Simulation summary

Q: What does r²SCAN give for Al$_2$AgMg$_3$Y$_3$ [P$\bar{6}$2m]?
A: The shear modulus is 39.4 GPa, the Young's modulus is 97.5 GPa, the Poisson ratio is 0.24, the density is 3.93 g/cm³, the hydrostatic bulk modulus is 61.3 GPa and the universal anisotropy index is 0.74.

Q: What does r²SCAN give for Al$_2$InSc$_8$ [Immm]?
A: The states at the Fermi level is 0.71 per eV per atom.